{"formula": "(001) facet of CuCl2", "case": "reaction Cu(THF)2* + 2 Cl* → Cu vacancy + CuCl2(THF)2(g) at a top Cu atom (originally bonded to 4 Cl), 1.67 nm² cell", "xc": "RPBE//r2SCAN+rVV10", "remark": "not checked against measurements; a lower magnetic state may exist; a state may be metastable; its electronic state is in doubt", "E_des of the etch product [eV]": -0.07}
{"formula": "Ir", "sg": "Fm-3m", "case": "freestanding 1.16-nm-thick (100)-oriented thin film, 6 atomic layers, with 6.7 N atoms/nm² adsorbed in an ordered layer on the top face, 300 K, current along [011]", "xc": "PBEsol + non-self-consistent spin-orbit coupling on rescaled r2SCAN geometries", "remark": "not checked against measurements", "ballistic conductance per unit width [G₀/nm]": 16.8, "ballistic conductance normalised to cross-sectional area [×10¹⁵ S/m²]": 1.13, "specific ballistic conductance (G/A) divided by its bulk value": 0.581, "conductivity relative to bulk at the same constant relaxation time": 0.349, "ballistic conductance normalised by that of the bare film for the same transport direction": 0.773}
{"formula": "lone rhodium atom on a free-standing one-layer InSe membrane with one missing Se atom in the top face", "xc": "rev-vdW-DF2 on r2SCAN+rVV10 geometries", "remark": "not checked against measurements; a trap on the path costs more to leave; from below, a trap on the path costs more to leave", "Ea for penetration of the sheet from above, from the landing site [eV]": 1.05, "Eb(bottom→top) through the sheet, referenced to the landing site [eV]": 0.13}
{"formula": "thiospinel CuIr2S4", "sg": "Fd-3m", "case": "r2SCAN structure", "xc": "r2SCAN + Boltzmann transport with a constant mean free path", "remark": "this method missed its lab check; the mean Hall coefficient's sign depends on the scattering that is assumed", "ordinary Hall coefficient R0 in the weak-field limit at 295 K (negative for electron-like carriers) [×10⁻¹⁰ m³/C]": 2.59}
{"formula": "two-atom system of uncharged Tc and W in free space", "case": "lowest electronic state found, spin-unrestricted", "xc": "scalar-relativistic r2SCAN", "expectation value of S² at a separation of 1.4 Å": 0.76, "expectation value of S² at a separation of 1.5 Å": 0.76, "expectation value of S² at a separation of 1.6 Å": 0.78, "expectation value of S² at a separation of 1.8 Å": 0.81, "expectation value of S² at a separation of 2 Å": 2.11}
{"formula": "amorphous In-Ga mixed oxide with a molar In-to-Ga ratio of 1:1", "case": "O atom (bonded to 3 In and 1 Ga; to 2 In and 1 Ga without the defect; 3.92 Å from the defect) at an O vacancy (charge +2; the missing O was bonded to 2 In and 1 Ga; nearest metals In at 2.1 Å, In at 2.4 Å, Ga at 2.6 Å, Ga at 3.6 Å and In at 3.7 Å)", "xc": "r2SCAN meta-GGA", "remark": "not checked against measurements; a learned potential made the glass; includes a lasting rearrangement of the glass; without the cell's charged background, about 0.2 eV higher per unit of positive charge; with the core hole its sign may differ", "initial-state ΔBE(O 1s) vs. the O mean in the defect-free film [eV]": -0.35, "initial-state O 1s core-level binding energy shift relative to the same atom in the defect-free structure [eV]": -0.06}
{"formula": "low quartz (SiO2)", "case": "interstitial Ir (Ir_i), charge +1, spin 1, about C2 symmetry, nucleus: Si with 4 O at 1.60 to 1.63 Å, 3.4 Å from the atom with the most spin, mean of 2 alike", "xc": "HSE06 hybrid DFT", "net unpaired spin inside the atomic Voronoi polyhedron [electrons]": 0.001, "spin-up minus spin-down p occupation in the atom's PAW sphere [electrons]": -0.001}
{"formula": "monoclinic Ga2O3", "case": "H–C defect pair (H_i–C_O), charge 0, spin 1/2, on the O site with 3 Ga at a mean 1.91 Å, about Cs symmetry, nucleus: Ga with 3 O at 1.84 to 1.88 Å and 1 C at 1.91 Å, 1.91 Å from the atom with the most spin", "xc": "r2SCAN on HSE06 geometries", "remark": "this charge is never the stable one; the isotropic part lacks core polarization; in a test radical the isotropic part was over 25% off the all-electron value", "isotropic hf interaction constant a of ⁶⁹Ga [MHz]": -150, "dipolar hyperfine coupling T(⁶⁹Ga) (A∥ = A_iso + 2T) [MHz]": 3.53}